optB88-vdW//r²SCAN+rVV10 gives a full inhibitor layer of ethanethiol (bound by EtSH + OH* → C2H5S* + H2O) on amorphous HfO2 with 6.7 OH per nm² (1.19 nm² cell, 3.3 molecules per nm²) (remark: r2SCAN+rVV10 missed its lab check on layers' densities and losses; one patch of a glass that a learned potential made) a mean ΔE<sub>r</sub> per molecule of -0.02 eV and a reaction energy for re-adsorption of the most weakly bound molecule of 0.13 eV. optB88-vdW//r²SCAN+rVV10 gives a full inhibitor layer of butylsilane (bound by SiH3(nBu) + H* → SiC4H11* + H2) on non-crystalline Al<sub>2</sub>O<sub>3</sub> with 7.2 surface OH groups per square nanometer (inhibitor coverage 2.7 nm⁻² (molecules), 1.11 nm² cell) (remark: r2SCAN+rVV10 missed its lab check on layers' densities and losses; one patch of a glass that a learned potential made; sensitive to the site; the slab has a lower form) a mean ΔE<sub>r</sub> per molecule of -1.59 eV and a reaction energy for re-adsorption of the most weakly bound molecule of -1.33 eV.